When L12 AgPt<sub>3</sub> (space group Pm-3m, No. 221) ((001) in-plane biaxial strain of +2.4%, no out-of-plane cell relaxation) is calculated with EAM (force field) (remark: without LO-TO splitting), the maximum zone-center phonon frequency (no LO-TO splitting) is 170 cm^-1.